Computed values

## Cs3TaSe2Po2 (space group Fmm2)
revM06 results
theoretical band gap: 3.8 eV

## ScTiInAl (space group I4/mmm)
DFT-LDA results
theoretical band gap: 0.0 eV

## Ti2Pt2GaSb (space group I-42d)
PBEsol+DMFT results
theoretical band gap: 0.7 eV

## karrooite (MgTi2O5) (space group Cmcm)
HSE06 hybrid DFT results
theoretical band gap: 4.5 eV
experiment: band gap 3.4 eV (pseudobrookite)

## ordered Zn0.25Mg0.75Se0.25Te0.5S0.25 (space group Pm)
HISS results
theoretical band gap: 2.8 eV

## Rb2MnI5Br (space group I4mm)
MS-PBEl results
theoretical band gap: 0.3 eV

## Sc4RuIr3 (space group I4/mmm)
r2SCAN meta-GGA results
theoretical band gap: 0.0 eV

## Fe7Al2 (space group P-3m1), (0001) biaxial strain, ε = +3.6%
r2SCAN+SOC results
theoretical band gap: 0.0 eV

## ScZnSn (space group Cmcm)
r2SCAN meta-GGA results
theoretical band gap: 0.0 eV

## K2HfH6 (space group P-62m)
DD-r2SCANH results
theoretical band gap: 6.1 eV

## Pt2CoNi (space group C2/m)
HSE06 hybrid DFT results
theoretical band gap: 0.0 eV

## LaYIr2B2N2 (space group P4mm)
revTPSS results
theoretical band gap: 0.0 eV